Relaxed structures from a DFT study of interstitial O near the interface of SiO2 on GaN(1-100)

They can include metastable forms and reference structures, such as a clean host or a free molecule. Learned potentials proposed many of the starting structures, and made any amorphous part.

A periodic cell (Ga160H8N160O141Si70, charge -2), relaxed in HSE06:
539
Lattice="12.7344 10.3688 0 -12.7344 10.3688 0 -0.7418 0.9081 25.2844" pbc="T T T"
N -1.841 4.713 0.427
N -1.836 15.076 0.41
Ga -1.824 2.74 0.602
Ga 1.381 8.048 0.649
N -1.883 9.898 0.65
N 10.861 9.898 0.649
N -11.264 10.049 0.608
N 1.469 10.039 0.618
Ga -1.827 13.102 0.596
N 4.572 15.216 0.634
Ga -1.79 18.311 0.643
Ga 1.403 18.426 0.614
Ga 1.408 2.81 0.703
N -5.026 4.615 0.705
N 1.398 4.76 0.686
N 4.583 4.847 0.679
Ga -1.81 7.943 0.662
Ga -5.004 8.026 0.694
Ga 7.746 8.026 0.684
Ga 1.406 13.164 0.69
N -5.017 14.985 0.709
N 1.4 15.118 0.669
Ga -8.183 8.069 0.82
Ga 4.552 8.068 0.823
N -8.109 10.023 0.839
N 4.625 10.022 0.826
Ga -8.136 13.259 0.829
Ga 4.595 13.256 0.806
N -5.038 9.995 0.91
N 7.706 9.998 0.896
Ga 7.735 13.071 0.94
Ga -5 13.073 0.952
Ga -0.208 0.248 1.505
Ga -3.401 5.371 1.55
Ga -0.253 5.432 1.486
Ga -0.215 10.612 1.508
Ga -3.387 15.737 1.543
Ga -0.247 15.796 1.47
N -0.22 2.196 1.577
Ga 2.966 5.489 1.621
N -3.408 7.318 1.617
N -0.204 7.382 1.603
N -0.222 12.562 1.573
Ga 2.967 15.853 1.602
N -3.38 17.686 1.604
N -0.176 17.75 1.58
Ga -6.567 5.432 1.661
Ga 6.183 5.436 1.676
N -6.577 7.376 1.69
N 2.92 7.429 1.68
N 6.174 7.379 1.673
Ga -3.387 10.588 1.728
Ga 9.354 10.589 1.719
Ga -9.744 10.66 1.706
Ga 2.991 10.657 1.701
N -3.325 12.531 1.724
N 9.407 12.532 1.719
N -9.75 12.609 1.693
N 2.985 12.608 1.682
N 2.922 17.796 1.679
Ga 6.153 10.644 1.832
N -6.614 12.579 1.843
N 6.116 12.582 1.828
Ga -6.584 10.643 1.85
N -0.223 15.155 3.342
Ga -0.222 2.826 3.422
N -3.393 4.776 3.41
N -0.235 4.786 3.35
N 2.969 4.81 3.444
Ga -0.217 8.009 3.433
Ga 9.369 7.973 3.444
N -0.211 9.976 3.376
Ga -0.221 13.191 3.418
N -3.374 15.144 3.407
N 2.972 15.179 3.434
Ga -0.193 18.375 3.421
N -0.198 20.339 3.37
Ga -3.36 2.826 3.518
Ga 2.968 2.857 3.517
Ga -9.791 8.025 3.511
Ga -6.58 8 3.532
Ga -3.401 7.975 3.455
Ga 2.941 8.027 3.509
Ga 6.174 8.004 3.511
N -3.386 9.933 3.523
N 9.362 9.931 3.51
N -9.766 9.981 3.504
N 2.966 9.986 3.499
Ga -3.358 13.192 3.523
Ga 2.967 13.222 3.507
N -6.571 15.17 3.5
N 6.15 15.172 3.493
N -6.586 9.948 3.615
N 6.155 9.955 3.599
Ga -6.58 13.223 3.62
Ga 6.151 13.223 3.607
Ga -1.797 5.421 4.344
Ga 1.347 5.431 4.349
Ga -1.781 15.784 4.345
Ga 1.354 15.792 4.345
N -1.774 2.177 4.4
N 1.356 2.201 4.376
Ga -4.967 5.422 4.393
Ga 4.551 5.445 4.403
N -8.196 7.384 4.426
N -4.979 7.366 4.42
N -1.806 7.369 4.356
N 1.347 7.381 4.387
N 4.556 7.388 4.38
N 7.788 7.365 4.378
Ga -11.379 10.616 4.378
Ga -1.774 10.595 4.387
Ga 1.35 10.614 4.379
Ga 7.78 10.601 4.438
Ga 10.97 10.59 4.376
N -4.952 12.552 4.443
N -1.77 12.551 4.408
N 1.358 12.573 4.375
N 4.539 12.573 4.45
N 7.779 12.559 4.435
Ga -4.951 15.79 4.385
Ga 4.546 15.807 4.407
N -1.766 17.734 4.372
N 1.358 17.743 4.41
Ga -8.193 10.614 4.468
Ga -4.963 10.595 4.462
Ga 4.542 10.617 4.455
N -8.194 12.566 4.455
Ga -1.792 2.826 6.232
Ga 1.36 2.832 6.222
N -4.975 4.783 6.225
N -1.813 4.776 6.179
N 1.354 4.782 6.183
N 4.565 4.785 6.223
Ga -1.815 8.009 6.197
Ga 1.358 8 6.24
Ga 4.561 8.011 6.228
Ga 7.793 8.008 6.212
N -11.365 9.958 6.209
N -1.792 9.966 6.219
N 1.359 9.966 6.207
N 7.777 9.961 6.247
N 10.961 9.951 6.207
Ga -1.79 13.188 6.243
Ga 1.363 13.19 6.223
N -4.953 15.142 6.211
N -1.789 15.145 6.189
N 1.365 15.148 6.188
N 4.556 15.156 6.237
Ga -1.764 18.367 6.222
Ga -8.192 8.007 6.275
Ga -4.983 8.003 6.266
N -8.19 9.955 6.275
N -4.976 9.954 6.276
N 4.548 9.969 6.259
Ga -8.182 13.206 6.276
Ga -4.962 13.192 6.272
Ga 4.548 13.201 6.275
Ga 7.772 13.199 6.265
Ga 1.373 18.373 6.253
N -0.219 2.172 7.139
Ga -0.232 5.428 7.138
Ga 2.948 5.433 7.13
N -0.26 7.372 7.098
N 2.974 7.375 7.094
N 6.194 7.368 7.064
Ga 6.161 10.608 7.13
Ga 9.374 10.599 7.142
N -9.786 12.545 7.13
N -6.568 12.548 7.148
N 2.949 12.552 7.142
N 6.167 12.566 7.145
Ga -6.557 15.79 7.123
Ga -3.369 15.778 7.146
Ga 2.949 15.781 7.144
N -3.35 17.731 7.128
Ga -3.377 5.416 7.154
N -6.592 7.366 7.167
N -3.384 7.369 7.155
Ga -9.789 10.598 7.165
Ga -6.584 10.595 7.166
Ga -3.371 10.595 7.168
Ga -0.205 10.592 7.173
Ga 2.939 10.586 7.169
N -3.375 12.551 7.181
N -0.214 12.552 7.155
N 9.359 12.555 7.171
Ga -0.214 15.774 7.152
Ga 6.164 15.785 7.152
N -0.194 17.728 7.197
N 2.95 17.734 7.199
Ga -0.204 20.961 7.156
N 2.958 4.759 8.94
Ga 6.195 8.014 8.892
N 6.17 9.971 8.933
N -6.539 15.136 8.942
Ga -0.229 2.827 8.969
N -3.386 4.776 8.988
N -0.257 4.759 8.952
Ga -6.591 7.997 9.012
Ga -3.361 8.002 9.002
Ga -0.214 7.995 8.971
Ga 2.938 7.969 9.002
N -9.784 9.938 8.984
N -6.587 9.943 8.98
N 2.95 9.948 8.982
N -3.383 9.96 8.994
N -0.214 9.961 8.996
N 9.367 9.959 8.962
Ga -9.779 13.192 8.96
Ga -6.569 13.196 8.98
Ga -3.389 13.186 9.026
Ga -0.214 13.164 8.998
Ga 2.947 13.169 8.979
Ga 6.168 13.201 8.982
Ga 9.35 13.198 9.016
N -3.371 15.136 8.981
N -0.219 15.133 8.989
N 2.948 15.14 8.971
N 6.17 15.155 8.986
Ga -3.346 18.371 8.965
N -0.21 20.307 8.98
Ga -0.181 18.363 9.056
Ga 2.95 18.369 9.06
N 1.332 7.35 9.715
N 4.64 7.372 9.738
N 1.362 2.128 9.825
Ga 4.566 5.439 9.818
N 7.787 7.347 9.805
Ga 7.747 10.619 9.839
N -8.167 12.505 9.828
N 4.573 12.55 9.85
N -1.802 2.182 9.937
Ga -4.961 5.395 9.934
Ga 1.353 5.495 9.867
N -4.975 7.346 9.866
Ga -11.361 10.552 9.929
Ga -8.188 10.564 9.897
Ga -4.998 10.606 9.879
Ga -1.783 10.586 9.925
Ga 4.554 10.576 9.858
Ga 10.945 10.596 9.902
N 1.368 12.491 9.879
N -4.996 12.561 9.945
N -1.804 12.554 9.949
N 7.745 12.577 9.935
Ga -4.967 15.762 9.908
Ga -1.805 15.756 9.949
Ga 1.365 15.8 9.91
Ga 4.555 15.791 9.871
N -1.778 17.712 9.941
Ga -1.799 5.405 9.951
N -8.189 7.374 9.977
N -1.793 7.358 9.958
Ga 1.386 10.469 10.01
N 1.395 17.747 10.081
Ga 1.341 2.828 11.598
N 1.274 4.733 11.628
N 4.623 4.7 11.581
Ga 4.548 7.988 11.609
Ga 7.746 8.021 11.593
N 7.727 9.97 11.624
Ga -8.17 13.164 11.626
Ga 1.373 13.207 11.646
Ga -4.945 8.015 11.655
N -8.211 9.948 11.725
N -1.775 9.939 11.74
N 10.933 9.928 11.711
N -5.014 9.96 11.676
N 4.548 9.953 11.653
Ga 4.562 13.208 11.653
N 1.351 15.185 11.716
N 4.564 15.169 11.674
Ga -1.793 2.845 11.777
N -4.943 4.769 11.79
N -1.841 4.79 11.809
Ga -8.165 8.015 11.842
Ga -1.712 7.982 11.803
N -11.362 9.913 11.761
Ga -5.029 13.195 11.806
Ga -1.798 13.199 11.788
Ga 7.718 13.196 11.802
N -4.949 15.134 11.769
N -1.839 15.15 11.805
Ga -1.806 18.353 11.764
N 1.408 9.933 11.89
N 3.006 7.121 12.028
Ga 1.392 18.367 12.022
Ga 2.974 5.362 12.429
N 6.21 7.334 12.504
N -9.795 12.594 12.491
N 2.965 12.625 12.518
N -0.181 2.104 12.614
N -6.49 7.324 12.606
Ga 1.579 8.088 12.62
Ga 6.124 10.541 12.593
Ga -3.403 10.555 12.595
Ga 9.307 10.562 12.573
N -3.406 12.496 12.638
N -0.174 12.515 12.641
N 9.335 12.497 12.629
Ga 6.154 15.737 12.64
Ga -6.623 15.751 12.59
Ga 2.977 15.763 12.641
N -3.45 17.773 12.618
Ga -0.185 5.365 12.736
N -3.4 7.409 12.665
Ga -6.602 10.531 12.668
Ga -9.786 10.625 12.715
Ga 3.037 10.623 12.74
N -6.641 12.487 12.725
N 6.098 12.513 12.715
Ga -0.225 15.726 12.742
Ga -0.227 20.888 12.689
Ga -3.388 5.428 12.832
Ga -0.207 10.527 12.752
Ga -3.42 15.798 12.798
N -0.275 17.678 12.91
N -0.252 7.303 13.019
N 3.086 17.727 13.099
H -3.384 12.768 13.62
H 9.354 12.766 13.613
O 2.848 4.534 14.039
Si 6.233 7.989 14.141
O 6.102 9.576 14.119
Si -9.854 13.319 14.103
O -6.698 14.797 14.142
Si 0.031 2.749 14.231
O -0.259 4.312 14.231
Si -6.38 7.95 14.25
O -6.666 9.518 14.187
O 9.108 9.749 14.163
O -3.596 9.754 14.193
H -9.863 10.278 14.195
H 3.26 10.492 14.242
Si 2.915 13.244 14.159
O 2.887 14.832 14.16
O 6.031 14.78 14.177
Si -3.617 18.522 14.222
Si -3.529 8.161 14.27
O -0.366 9.605 14.333
Si 0.053 13.149 14.255
Si -6.985 13.24 14.304
Si 5.782 13.213 14.326
O -0.172 14.728 14.261
O -0.294 19.96 14.265
O 2.292 8.218 14.365
Si -0.669 18.428 14.507
O -3.384 5.007 14.626
Si -0.622 8.048 14.619
O -3.292 15.411 14.592
O 4.939 7.225 14.713
O 1.521 2.36 14.761
O 7.696 7.581 14.801
O 1.525 12.686 14.784
O -8.485 12.819 14.787
O 4.297 12.778 14.837
O -7.55 7.064 14.938
O -4.931 7.591 14.893
Si 3.611 17.839 14.871
O -2.219 18.103 14.915
O -2.183 7.718 15.01
O -1.038 1.882 15.082
O -1.065 12.349 15.101
Si 3.501 7.769 15.277
O -6.116 12.548 15.449
O 6.697 12.546 15.448
O -9.065 8.902 15.676
O 2.805 16.83 15.841
O 0.067 17.759 15.774
O 0.078 7.393 15.921
O 4.035 9.059 16.135
Si -3.409 4.69 16.2
Si -3.398 15.117 16.165
O 3.047 6.557 16.259
O -4.843 14.512 16.525
Si -1.367 2.28 16.602
O -2.396 3.485 16.561
Si -1.358 12.737 16.631
O -2.337 13.99 16.638
O 7.88 14.497 16.673
Si -5.5 13.092 16.827
Si 7.283 13.021 16.865
O 8.312 11.822 17.112
O -4.52 11.871 17.15
O 0 2.773 17.294
O -3.051 5.843 17.283
Si -8.863 9.154 17.276
O 0.036 13.143 17.329
O -3.199 16.302 17.254
O -1.971 11.473 17.424
Si 0.039 17.971 17.386
Si 0.117 7.639 17.516
O 10.812 11.386 17.451
Si 2.732 16.792 17.468
O -9.96 10.29 17.639
O 0.372 19.539 17.6
O 0.496 9.203 17.709
Si 3.998 9.286 17.701
Si 2.838 6.55 17.84
O 1.193 16.97 17.93
O -9.147 7.708 17.965
O -7.472 9.619 17.993
O 2.87 10.418 17.992
O 6.322 13.091 18.147
O -6.468 13.353 18.082
O 1.252 6.67 18.159
Si -3.393 11.465 18.188
Si 9.386 11.453 18.215
O 3.352 15.468 18.152
O -1.307 17.687 18.214
O -1.261 7.374 18.306
O 3.618 7.862 18.398
O 5.38 9.729 18.404
O 3.473 5.232 18.517
Si -11.311 10.003 18.481
Si -2.685 16.954 18.632
Si -2.603 6.556 18.653
Si 1.452 10.057 18.676
Si 0.43 2.533 18.824
O -3.694 10.018 18.758
O 8.988 10.083 18.903
Si 0.393 12.927 18.886
O 1.66 3.478 19.114
O -3.817 7.505 19.14
O -11.925 11.359 19.054
O 0.729 11.389 19.178
O 1.615 13.863 19.243
O -3.849 17.941 19.169
O 9.447 12.641 19.318
O -3.372 12.591 19.352
O 4.143 13.203 19.375
Si 3.092 14.414 19.362
Si 3.09 4.016 19.505
Si -6.999 12.943 19.538
O -8.587 13.18 19.465
Si -7.104 9.859 19.578
Si 5.71 12.921 19.616
O 1.829 19.417 19.694
O -0.756 2.961 19.814
Si -4.178 8.914 19.813
O -6.684 11.396 19.819
O -0.854 13.379 19.788
Si 8.574 8.942 19.947
O 1.798 9.124 19.923
O -2.376 16.002 19.93
O -2.294 5.624 19.967
O -5.791 9.001 20.018
Si 5.657 9.894 19.996
O 5.945 11.46 20.251
Si -2.129 2.422 20.441
O 7.008 9.065 20.366
Si -2.193 12.787 20.443
O -8.409 9.575 20.513
O 6.364 13.918 20.71
Si -9.811 8.81 20.832
O -6.338 13.791 20.757
O 3.201 15.075 20.82
O 4.337 9.464 20.855
O 3.282 17.628 20.906
O 3.048 4.542 21.026
O 3.171 7.144 21.011
Si 2.889 8.722 21.02
O -1.848 11.317 20.983
O 10.892 11.308 20.981
O -4.558 5.385 21.198
O -3.314 9.131 21.184
O -4.634 15.753 21.167
O 5.384 5.779 21.272
O 9.522 9.075 21.259
Si -3.035 15.478 21.321
O 5.502 16.313 21.257
Si -2.964 5.104 21.35
O -2.659 3.517 21.496
O -2.736 13.892 21.482
Si 3.899 16.313 21.536
Si 3.793 5.82 21.632
Si -6.089 15.167 21.564
Si 6.689 15.244 21.553
O -0.698 8.993 21.803
Si -2.033 9.932 21.793
O -0.613 19.395 21.781
Si -1.961 20.306 21.821
O -10.625 9.203 22.158
O 2.041 9.048 22.341
O -2.373 5.77 22.737
O -2.422 16.144 22.7
Si 0.632 19.697 22.803
Si 0.529 9.256 22.864
O -12.394 10.909 23.123
O 3.49 16.204 23.108
O 3.45 5.763 23.217
O 0.303 10.852 23.16
O -6.04 15.059 23.185
O 6.671 15.075 23.17
O -2.228 10.43 23.309
O 10.564 10.442 23.334
O -4.527 11.055 23.836
O 8.229 11.057 23.826
O 2.632 11.282 23.848
O -7.306 11.091 23.899
O 5.436 11.091 23.891
O -10.097 11.291 23.865
O -4.467 6.597 23.953
O -4.471 16.989 23.964
Si -2.862 6.472 24.122
O 5.623 6.823 24.149
Si -2.864 16.841 24.104
O -7.103 6.842 24.157
O 0.439 8.402 24.223
O 0.585 18.83 24.157
Si -5.843 5.865 24.267
Si -2.994 11.411 24.296
Si 9.76 11.417 24.297
Si -11.628 11.686 24.281
Si 1.098 11.655 24.28
Si -5.838 16.232 24.269
O -2.634 2.61 24.373
O 0.792 2.875 24.381
Si 4.04 6.626 24.428
O -2.331 7.94 24.379
O -2.642 12.971 24.369
O 0.783 13.216 24.373
Si 4.041 17.012 24.383
O -2.284 18.293 24.364
O -9.253 8.12 24.535
H -5.708 8.754 24.462
H 7.043 8.753 24.451
Si 6.873 11.552 24.542
Si -8.696 11.691 24.522
Si 4.035 11.683 24.505
O 4.082 13.275 24.548
O 3.479 8.102 24.551
Si -5.874 11.551 24.558
O -8.646 13.282 24.569
O -5.776 13.121 24.672
O 6.967 13.123 24.655
H 0.689 6.01 25.008
H 0.693 16.362 24.989
